DFT results

## GeBiSbSe4 (space group Cm, No. 8)
HSE06 results
calculated band gap: 0.4 eV

## Al3HfRh8 (space group P3m1, No. 156)
MS-B86bl results
remark: doubtful: it includes the strain energy of another functional's geometry
formation energy: -0.4 eV/atom

## FeSnPb (space group Ima2)
mBEEF results
remark: doubtful: it includes the strain energy of another functional's geometry
formation energy: 0.2 eV/atom

## K5AgO2Se (space group P4/mmm)
WC results
remark: without LO-TO splitting
highest zone-center phonon: 544 cm-1

## SiGe4 (space group R-3m, No. 166), +1% equibiaxial strain in (11-20)
HSE06 results
lattice constant c: 49.20 Å
density: 4.676 g/cm³
mean distance to the nearest neighbour: 2.438 Å
shortest distance from Si to its first shell of neighbours: 2.416 Å
longest distance from Si to its first shell of neighbours: 2.431 Å

## CaTe (space group Pm-3m), at 1.5 GPa
r2SCAN50 results
calculated smallest direct gap: 2.407 eV

## cesium hexafluoroaluminate (space group I4/m, No. 87)
PET-MAD-S 1.6 (machine-learned potential) results
remark: without LO-TO splitting
highest zone-center phonon: 552 cm-1

## Ni2AuSn2 (space group P3m1, No. 156)
PET-OMat-S (machine-learned potential) results
bulk modulus: 115 GPa

## CaSiP2O8 (space group C2/c, No. 15), -3.6% [001] uniaxial strain
PET-OMat-S (machine-learned potential) results
volume: 11 Å³/atom

## TaS2 (space group P-6m2)
r2SCAN+D3(BJ) results
lattice constant a: 3.322 Å
lattice constant c: 24.33 Å
density: 7.000 g/cm³
mean distance to the nearest neighbour: 2.466 Å
shortest distance from Ta to another atom: 2.465 Å
experiment: TaS2 (hexagonal, P63/mmc): density 6.86 g/cm³

## Mg3YTe4 (space group Cmmm, No. 65), +2% equibiaxial strain in (001)
PET-MAD-S 1.6 (machine-learned potential) results
volume: 28 Å³/atom

## C9H7P3 (space group P-1, No. 2), +2% equibiaxial strain in (001)
DD-RSH-CAM results
calculated smallest direct gap: 2.799 eV

## Hg2Zn2SeTe3 (space group P-4m2, No. 115)
MACE-MPA-0 (machine-learned potential) results
elastic constant C44: 23.34 GPa
Poisson's ratio (Hill average): 0.324
longitudinal speed of sound in a polycrystal: 3.118 km/s
transverse speed of sound in a polycrystal: 1.591 km/s
elastic Debye temperature: 167.9 K

## Co4Pd3Ni3 (space group P3m1), +2% uniaxial strain along [11-20]
SevenNet-l3i5 (machine-learned potential) results
energy relative to the unstrained cell: 2.573 meV/atom
uniaxial stress, positive in tension: 3.104 GPa

## SnMgSeTe (space group P63mc)
rev-vdW-DF2 results
hole mass (harmonic mean over directions): 0.470 m_e

## In4N3P (space group Cc, No. 9)
SCAN results
remark: doubtful: it includes the strain energy of another functional's geometry
energy relative to the Pm order: 3.149 meV/atom